Computed values

bare Ge(100), with buckled dimers (p(2×2)), Zr atom (bonded to 4 N, and to 2 Ge of the surface) of intact adsorbed Zr(NMe2)4, coverage 0.78 per nm²
functional: r²SCAN ΔSCF on r²SCAN+rVV10 geometries
remark: not checked against measurements; less sure for a transition metal in a compound
initial-state part of the Zr 3d5/2 shift (relative to Zr bonded to 4 N in gaseous Zr(NMe2)4): 2.75 eV

bare m-ZrO2(-111) surface, surface Zr atom (bonded to 6 O and H; 1.4 Å below the adsorbate-free surface's top heavy atom; one of 3 alike) beside intact adsorbed Si2H6, areal coverage of 0.75 per square nanometer
functional: r²SCAN ΔSCF on r²SCAN+rVV10 geometries
remark: its lab check passed, but had no case like this; at best metastable, as a reacted form is lower; less sure for a transition metal in a compound
Zr 3d5/2 BE shift from the substrate line (initial-state part only): -0.01 eV